Calculated properties

rVV10 predicts that a 2D form of HfSbSe4 (C2/m, #12) (number of layers: 4) has a calculated band gap of 0.0 eV.